Simulation summary

Hf2SnS6 [#12], ultrathin sheet, 1 layer by optB88-vdW => ionization energy 7.0 eV